First-principles data

r2SCAN predicts that Ba₄Pt₃Au (Pmm2, orthorhombic) has a calculated Eg^SOC of 0.00 eV. r2SCAN gives Mg₁₂InSn₃ (P4/mmm, tetragonal) an interband contribution to ε2 at 3 eV of 12 and an interband contribution to ε2 at 5 eV of 1.7. r2SCAN gives Mg₂Pd₃Pt (Cmmm, orthorhombic) a mean imaginary part of the interband dielectric function from 800 to 2500 nm of 34. r²SCAN+rVV10 predicts that C9H21O4P (P63) has a first-neighbor distance r(H–O) of 0.98 Å, a first-neighbor distance r(C–H) of 1.09 Å and a first-neighbor distance r(P–O) of 1.53 Å. r2SCAN gives Ge(TeO₃)₂ (P2₁/c, monoclinic) an electric field gradient (EFG) Vzz at germanium nuclei of 1.66 ×10²¹ V/m², a germanium electric field gradient (EFG) asymmetry parameter of 0.56, a size of the Ge NMR quadrupolar coupling CQ of 7.89 MHz, a frequency of the uppermost Ge NQR line of 1.28 MHz, an electric field gradient (EFG) Vzz at tellurium nuclei of -45.5 ×10²¹ V/m² and a tellurium electric field gradient (EFG) asymmetry parameter of 0.15. r2SCAN gives Nb₆RuIr (Pm-3, cubic) an abs. cross section per particle volume (small sphere in water, 400–700 nm) of 8.9 μm²/μm³ and an abs. cross section per particle volume (small sphere in water, 700–1350 nm) of 2.8 μm²/μm³. r²SCAN+U predicts that MnSbO₄ (Pbcn, orthorhombic) has an electron effective mass for density of states calculations of 1.3 m_e, a 300 K effective density of conduction-band states NC of 3.7e+19 per cm³, a CB1–CB2 separation within the CBM spin channel of 0.31 eV, an energy of the opposite-spin conduction band minimum above the CBM of 1.21 eV, a hole effective mass of 2.9 m_e and a m*_DOS,h of 3.8 m_e. r2SCAN predicts that Ba₂SrZn₃F₁₂ (R-3m, rhombohedral) has an elastic shear modulus of 21.5 GPa, a Young's modulus E of 58.6 GPa, a Poisson ratio of 0.36, a crystallographic density Dx of 4.99 g/cm3, a bulk modulus of elasticity of 69.8 GPa and a universal anisotropy factor AU of 0.53.